{"formula": "Ti₂Ge", "sg": "I4/mmm, No. 139", "xc": "LDA (VWN)", "remark": "doubtful: it includes the strain energy of another functional's geometry", "energy relative to the P-62m phase [meV atom⁻¹]": 15.80}
{"formula": "PtAg5", "sg": "P-6m2", "xc": "HSE12s", "remark": "doubtful: it includes the strain energy of another functional's geometry", "energy relative to the P-62m phase [meV atom⁻¹]": 0.60}
{"formula": "Ti₂Si", "sg": "P6₃/mmc, No. 194", "xc": "HSE06", "remark": "doubtful: it includes the strain energy of another functional's geometry", "energy relative to the P-62m phase [meV atom⁻¹]": 59.06}